Simulation summary

[r2SCAN with HSE06 band edges] ordered Ga0.75Al0.25P (P-43m), vanadium-on-aluminum substitution, ordered phase of the alloy (remark: this method missed its lab check on levels): E_ZPL (hole capture, initial charge -1) = 1.84 eV, reorganisation energy λ for hole capture by a centre of charge -1 = 0.16 eV, avg. phonon energy (h⁺ capture at q = -1) = 29 meV, Huang–Rhys factor S (lower bound, hole capture, q = -1) = 5.6, classical energy barrier for hole capture by multiphonon emission at charge -1 = 4.25 eV, FWHM at 300 K of the luminescence from hole capture by a centre of charge -1 = 0.23 eV
[DD-RSH-CAM] ceria (CeO2), iron in an interstitial position (Fe(i)) (remark: a lower state may be missing; this method missed its lab check on levels): ZPL of the conduction-band-to-defect transition (initial charge state +3) = 2.61 eV, relaxation energy for electron capture in charge state +3 = 1.00 eV, avg. phonon energy (e⁻ capture at q = +3) = 60 meV, classical ΔEb for nonradiative electron capture at charge +3 = 0.65 eV, vertical emission energy for radiative electron capture by the +3 state = 1.61 eV, spectral width of the emission at T = 300 K (e⁻ capture, initial q = +3) = 0.64 eV
[DD-RSH-CAM] ordered AlSb0.125As0.875 (F-43m), molybdenum-on-aluminum substitution (Mo(Al)), ordered-alloy host, Wyckoff position 16e, coordinated by 3 As and 1 Sb (mean bond length 2.49 Å): E_ZPL (hole capture, initial charge 0) = 0.95 eV, reorganisation energy λ for hole capture by a centre of charge 0 = 0.23 eV, avg. phonon energy (h⁺ capture at q = 0) = 28 meV, Huang–Rhys factor S (lower bound, hole capture, q = 0) = 8.3, classical energy barrier for hole capture by multiphonon emission at charge 0 = 0.56 eV, photoluminescence peak energy for radiative recombination of a valence-band hole with the defect in charge state 0 = 0.72 eV
[DD-RSH-CAM] ordered Ga0.5Al0.5Sb (P-4m2), tungsten-on-gallium substitution (W(Ga)), ordered phase of the alloy: E_ZPL (hole capture, initial charge 0) = 0.59 eV, reorganisation energy λ for hole capture by a centre of charge 0 = 0.15 eV, avg. phonon energy (h⁺ capture at q = 0) = 21 meV, Huang–Rhys factor S (lower bound, hole capture, q = 0) = 7.1, classical energy barrier for hole capture by multiphonon emission at charge 0 = 0.34 eV, photoluminescence peak energy for radiative recombination of a valence-band hole with the defect in charge state 0 = 0.44 eV
[DD-RSH-CAM] ordered ZnSe0.25S0.75 (P-43m), barium-on-zinc substitution (Ba(Zn)), ordered phase of the alloy: ZPL of the conduction-band-to-defect transition (initial charge state +1) = 3.35 eV, relaxation energy for electron capture in charge state +1 = 0.67 eV, avg. phonon energy (e⁻ capture at q = +1) = 27 meV, HR factor S, lower limit (e⁻ capture, charge state +1) = 24.9, classical ΔEb for nonradiative electron capture at charge +1 = 2.66 eV, vertical emission energy for radiative electron capture by the +1 state = 2.67 eV
[r2SCAN with HSE06 band edges] ordered In0.25Al0.75P (P-43m), cerium-on-aluminum substitution (Ce(Al)), ordered phase of the alloy (remark: not checked against measurements): ZPL of the conduction-band-to-defect transition (initial charge state +1) = 1.83 eV, relaxation energy for electron capture in charge state +1 = 0.25 eV, avg. phonon energy (e⁻ capture at q = +1) = 28 meV, classical ΔEb for nonradiative electron capture at charge +1 = 2.51 eV, spectral width of the emission at T = 300 K (e⁻ capture, initial q = +1) = 0.28 eV
[HSE06] anatase TiO2 (I41/amd), palladium-on-titanium substitution (Pd(Ti)): E_ZPL (hole capture, initial charge -1) = 2.44 eV, reorganisation energy λ for hole capture by a centre of charge -1 = 0.93 eV, avg. phonon energy (h⁺ capture at q = -1) = 84 meV, Huang–Rhys factor S (lower bound, hole capture, q = -1) = 11.1, classical energy barrier for hole capture by multiphonon emission at charge -1 = 0.61 eV, photoluminescence peak energy for radiative recombination of a valence-band hole with the defect in charge state -1 = 1.51 eV
[HSE06] zinc-blende GaP (F-43m), Br on P's site: E_ZPL (hole capture, initial charge +1) = 1.64 eV, reorganisation energy λ for hole capture by a centre of charge +1 = 0.08 eV, photoluminescence peak energy for radiative recombination of a valence-band hole with the defect in charge state +1 = 1.56 eV, FWHM at 300 K of the luminescence from hole capture by a centre of charge +1 = 0.15 eV